Calculated properties

crystal & case & functional & remark & result \\
\hline
otherwise H-terminated 4H-SiC(000$\bar{1}$) with bilayer steps & reaction SiH2(g) → SiH2* (addition to dangling bonds; the Si atom bridges the two sites) at two neighbouring atoms of a step's edge (bare Si and bare Si), 2.62 nm² surface cell & rev-vdW-DF2//r²SCAN+rVV10 & r2SCAN+rVV10 missed its lab check on barriers; a spin crossing wasn't calculated; the saddle may be that of another motion & barrier height referenced to the adsorbed state 0.03 eV; barrier for the reverse reaction 1.63 eV \\
clean Ge(001)-(2×1) surface & reaction AsH2C(CH3)3(g) → AsHC(CH3)3* + H* (dissociative adsorption) at neighbouring atoms of two dimers in one row (bare Ge and bare Ge), 2.56 nm² surface cell & HSE06-D3(BJ)//r²SCAN+rVV10 & r2SCAN+rVV10 missed its lab check on barriers & barrier height referenced to the adsorbed state 0.71 eV; energy of the transition state above the separated reactants -0.78 eV; barrier for the reverse reaction 0.94 eV \\
a-SiO$_{2}$ (4.1 OH/nm²) & reaction CH3O3S* + H2O → MeSO3H + OH* at a full inhibitor layer of methanesulfonic acid (bound by MeSO3H + OH* → CH3SO3* + H2O; 3.4 per nm²), 1.45 nm² supercell & rev-vdW-DF2//r²SCAN+rVV10 & r2SCAN+rVV10 missed its lab check on layers' densities and losses; one patch of a glass that a learned potential made; the slab has a lower form & surface reaction barrier starting from the adsorbed state 0.97 eV; saddle-point energy relative to the isolated reactants 0.43 eV; reaction energy from the separated reactants to the adsorbed products -0.15 eV; overall energy change of reaction from isolated reactants to isolated products 0.43 eV; ΔE, separated reactants → separated products, annealed surface 0.18 eV; energy of desorption of the volatile product 0.58 eV \\
otherwise H-covered Si(001)-2×1 & reaction Si3H8(g) → Si3H7* + H* (dissociative adsorption) at the two atoms of one dimer (bare Si and bare Si), 2.36 nm² cell & RPBE//r²SCAN+rVV10 & r2SCAN+rVV10 missed its lab check on barriers & E$_{act}$ (adsorbed reactants → TS) 0.19 eV; ΔE$_{TS}$ (vs. separated reactants) 0.39 eV; activation energy of the backward reaction 1.93 eV; overall energy barrier (largest rise from any state to a subsequent one) 0.39 eV \\